DFT results

formula; symmetry; functional; result
orthorhombic MoAl2; Cmmm; hybrid DFT (HSE06); bulk elastic modulus 154 GPa
trigonal calcium bismuthide; P-3m1; DFT (PBEsol); "cell parameter a 5.308 Å; c lattice constant 6.920 Å; volumetric mass density 5.292 g cm⁻³; ⟨dNN⟩ 3.203 Å"
TaPd2Al; Cmmm; OFR2; density of states within about 0.4 eV of the Fermi energy 0.595 states/eV per atom
tetragonal TiAlSe; P4/nmm; optPBE-vdW; bulk elastic modulus 92 GPa